Crystal & System & Functional & Remark & Result \\
\hline
GaF$_{3}$(01$\bar{1}$2) at its fivefold site & ligand transfer F* + NbCl5 → Cl* + NbFCl4, which hands Cl to a top Ga atom (originally bonded to 5 F), 2.01 nm² supercell & HSE06-D3(BJ)//r2SCAN+rVV10 & not checked against measurements; the ligand ends on another atom & reaction energy (from the most strongly bound state found to the separated products) 1.76 eV \\
reaction Ni(Me-amd)2* → Ni(Me-amd)* + Me-amd* on Ni(111) & Me-amd: N,N'-dimethylacetamidinate & optB88-vdW//rev-vdW-DF2 & this method puts whole depositions too far uphill & reaction energy (each species adsorbed separately) 0.16 eV \\
the reaction Al(Me-amd)(CH3)* → Al(Me-amd)* + CH3* on Al/Ru-terminated RuAl(110) & Me-amd: N,N'-dimethylacetamidinate & rev-vdW-DF2 & this method puts whole depositions too far uphill & reaction energy (each species adsorbed separately) 0.00 eV \\
dissociation of adsorbed CH$_{3}$OH into CH$_{3}$O* and H* on Ir(211) bearing 1.6 hexafluoroacetylacetonate per nm² & 1.82 nm² cell, hfac: hexafluoroacetylacetonate & rev-vdW-DF2 & not checked against measurements & reaction energy (each species adsorbed separately) -0.32 eV \\
the reaction HfCp2(NH)* → HfCp2N* + H* on Hf/N-terminated HfN(100) & - & r2SCAN+rVV10//rev-vdW-DF2 & this method puts whole depositions too far uphill; an adsorbate's ring lies on the surface, and has nearly left its metal & reaction energy (each species adsorbed separately) 0.00 eV \\
Co(CH$_{2}$CHCH$_{2}$)(CO)$_{3}$* + O* → Co(CH$_{2}$CHCH$_{2}$)(CO)$_{2}$* + CO$_{2}$* step on the (0001) surface of Co & - & r2SCAN+rVV10//rev-vdW-DF2 & this method puts whole depositions too far uphill; a ligand is bound by another atom than usual; its magnetic state may differ from rev-vdW-DF2's & reaction energy (each species adsorbed separately) 0.71 eV \\
amorphous phase of MgSiO$_{3}$ & reaction Mg-O + HCl → Mg-Cl + H-O of one molecule with one Mg-O bond, minimum over the sampled bonds of this type & r2SCAN+rVV10 & this method missed its lab check on reaction energies; a learned potential made the glass; the search is unsure in glasses with a metal; the attacked bond doesn't fully break & reaction energy (from the free gas and the empty glass, negative if favourable) -1.76 eV \\
CH$_{3}$N(CH)CH$_{2}$CH$_{2}$N(CH$_{3}$)CH$_{3}$(a) → CH$_{3}$N(CH$_{3}$)CH$_{2}$CH$_{2}$NCH$_{3}$(a) + CH(a) at the Al-terminated Ni$_{2}$Al$_{3}$(10$\bar{1}$1) surface & - & r2SCAN+rVV10//rev-vdW-DF2 & not checked against measurements & reaction energy (each species adsorbed separately) -1.99 eV \\